Simulation summary

an additional H atom in a-W₃₆Si₁₄N₅₀ (in one cell, at the highest saddle of the easiest endless path, with nearby atoms N 1.26, W 1.84, N 2.20 Å away) was studied in DFT-r2SCAN (remark: a learned potential made the glass), where its Bader charge of H equals 0.11 e, its rough partial volume of H equals 1.1 Å³ and its largest displacement of a host atom (one of N) equals 0.19 Å.
a substitutional H on an O site in amorphous indium tungsten oxide (In/W = 5/1) (q = 0, H–In = 1.80 and 2.07 Å, nearest O at 2.42 Å from H) was studied in DFT-r2SCAN (remark: a learned potential made the glass), where its Bader charge of H equals -0.39 e.
Within DFT-r2SCAN, a substitutional H on an O site in amorphous indium niobium oxide (In/Nb = 5/1) (defect charge 0, H bridging In and Nb at 1.77 and 1.96 Å respectively, H to nearest O 2.17 Å) (remark: a learned potential made the glass) is found to have a Bader charge of H of -0.40 e.
Within DFT-r2SCAN, a substitutional H on an O site in amorphous indium aluminum oxide (In/Al = 2/1) (defect charge 0, H bridging Al and In at 1.77 and 1.87 Å respectively, H to nearest O 2.08 Å) (remark: a learned potential made the glass) is found to have a Bader charge of H of -0.58 e.